First-principles data

* GeSi2N4 in P63/m: r2SCAN meta-GGA rigidity modulus 115 GPa, Young's modulus 295 GPa
* titanium vanadium carbide (TiV₅C₃) in C2/m, #12, (101̄)-oriented surface: r²SCAN+rVV10 surface formation energy 3.2 J m⁻²
* intermetallic ThPt₁₂(321) slab in I4/mmm, #139: DFT (PBEsol) surface formation energy 1.7 J m⁻²
* Mg₃Zn₁₂GeF₃₂(010) slab in C2, #5: r²SCAN+rVV10 surface formation energy 0.8 J m⁻²
* intermetallic Fe₇Be₆Al in P4/mmm, #123: r2SCAN meta-GGA rigidity modulus 86 GPa, Young's modulus 217 GPa
* lithium bismuth zinc oxide (Li₃BiZn₂O₆) in C2/m, #12, (131)-oriented surface: r²SCAN+rVV10 surface formation energy 1.0 J m⁻²
* Cu16ZnGa6TiB8S32 in P-4: r²SCANh theoretical energy gap 1.2 eV
* intermetallic Ba₁₂Ag₆Sn in Im3̄, #204: r²SCAN+rVV10 elongation of the Wulff shape 1, flatness of the Wulff construction 1, weighted surface energy of the Wulff shape 0.53 J m⁻², equilibrium crystal shape (ECS) sphericity Ψ 0.98